Calculated properties

According to LAK on r2SCAN geometries, an O atom (bonded to 2 In, 1 Ga and 1 Zn at 1.88 to 2.41 Å) in a-InGaZnO4 (quenched, defect-free, sample ID 6) (remark: such values missed their lab check; a learned potential made the glass) has a quadrupole coupling C_Q of ¹⁷O of 3.29 MHz. At the HSE06 on r2SCAN geometries level, an O atom (bonded to 1 In, 1 Ga and 1 Zn; 1.62 Å from the defect) at an O vacancy holding two H (charge +2; as one H on metal and a hydroxyl; the missing O was bonded to 2 In, 1 Ga and 1 Zn; nearest metals In at 2.0 Å, In at 2.2 Å, Ga at 2.2 Å, Zn at 2.9 Å and Ga at 3.4 Å) in amorphous In-Ga-Zn oxide (In:Ga:Zn = 3:1:2) (remark: such values missed their lab check; a learned potential made the glass) shows a quadrupole coupling C_Q of ¹⁷O of 3.35 MHz.